DFT results

When the recoil ejection of SF2 from the surface of single-layer MoS<sub>2</sub> loaded with 1.4 nm⁻² of added F (kick along the outward normal to the group SF2 as a whole, which has 3 S-Mo bonds to the surface and whose S lies 1.35 Å below the highest atom, 1.40 nm² cell at 0 K, one trajectory after a recoil of 2.554 eV) is calculated with r2SCAN molecular dynamics (remark: may be off, as the trajectory didn't conserve energy well), the maximum pull-back force F<sub>max</sub>(SF<sub>2</sub>) is 3.99 eV/Å, the outward normal displacement Δz of SF<sub>2</sub> at the force maximum is 0.610 Å, the θ of ejected SF<sub>2</sub> (from the normal, on clearing the surface) is 5 degrees, the in-plane centre-of-mass kinetic energy of the SF<sub>2</sub> group as it comes free is 0.00 eV, the kinetic energy of SF<sub>2</sub> in its center-of-mass frame as it clears the surface is 0.10 eV and the instantaneous kinetic energy of the substrate atoms as the SF<sub>2</sub> breaks clear is 0.38 eV.